Simulation summary

Formula; Symmetry; System; Functional; Result
Ni6TaTe2; #65; -; DFT-r2SCAN; magnetic moment 0.0 Bohr magnetons per atom
Cs2PtZn; P-3m1; (10-10) surface; r2SCAN+rVV10; surface energy σ 0.3 J/m^2
Ba2RhZn; P63/mmc; -; r2SCAN+rVV10; compression modulus 20 GPa
Mo4Nb2Hf26C19N13; #47; -; DFT-r2SCAN; magnetic moment 0.0 Bohr magnetons per atom
La2BaO4; #166; -; DFT-HSE06; theoretical electronic band gap 4.4 eV
NaLi2BO3; Pmmn; -; DFT-r2SCAN; ΔHf -2.3 eV atom⁻¹
HfBaSb2; #166; -; r2SCAN+rVV10; compression modulus 56 GPa
AuK3; #63; orbitals: Au K; r2SCAN+rVV10; "Au s-orbital weight at EF in the free-standing layer 9 %; Au d contribution to the monolayer DOS at the Fermi level 0.00 %; K s-orbital weight at EF in the free-standing layer 76 %"